Simulation summary

r2SCAN gives titanium dissolved at low concentration in Ta3GaC2 in P6_3/mmc (remark: it replaces Ta) a solution energy at the solubility limit of -0.18 eV and a volume difference relative to the pure host of -1.8 Å³ per solute atom.
r²SCAN+rVV10 with HSE06 band edges predicts that a vanadium dopant on a Hf site in Tl2HfSe3 in P2_1/m (remark: further charges may be stable) has an unpaired electron number in the q = -1 state of 2 and an unpaired electron number in the q = -2 state of 3.